DFT results

When a (100) thin film of HfScMg (thickness ≈ 8 Å, In substituted for the outermost Mg) is calculated with PBEsol, the average nearest-neighbour interatomic distance is 2.994 Å, the distance between the outermost atomic planes is 6.456 Å and the distance from a substituted site to the nearest host atom in the film is 3.052 Å.
When the (110) face of RhIrGe4 (space group I41/amd) (6.2 Å thick) is calculated with PBEsol, the surface energy per unit area is 1.1 J m-2.
When ordered InP0.25As0.75 (space group Pmn21) is calculated with r2SCAN, the theoretical max. energy gap near EF is 0.255 eV and the theoretical energy of the lowest unoccupied state relative to the highest occupied state is 0.255 eV.
We ran TM on Zn substituting for Sn in SrCaNi4Sn2 (space group P-6m2) (25% Zn) and found that its D(E) averaged from about 0.4 eV below to about 0.4 eV above EF is 0.662 states/eV per atom.
We ran LC-ωPBE on MgCd3Zn2S6 (space group Cm) and found that its theoretical E_gap is 8.0 eV.
We ran SevenNet-l3i5 (machine-learned potential) on Zr2NiGeSi (space group C2/m) and found that its K0 is 150 GPa.
When the (110) face of FeCrSb4 (space group P2/m) (11.1 Å thick) is calculated with r2SCAN, the average nearest-neighbour interatomic distance is 2.614 Å, the film thickness t from the outermost nuclear positions is 10.04 Å and the minimum interatomic distance is 2.549 Å.
When a substitutional Au impurity at the Pt site (next to 6 Y) in Ga4Pt13Y6 (space group Im-3m) (1/26 substitution) is calculated with r2SCAN+rVV10 (remark: doubtful: it includes the strain energy of another functional's geometry), the ΔE_sub is 1.1 eV.